Calculated properties

the study of adsorption in HSE06 (starting from r2SCAN+rVV10's structures) run on (101̄) monoclinic ReBr₃ surface in P2₁/m, slab: large finished: E_ads of CO (HSE06) = -0.27 eV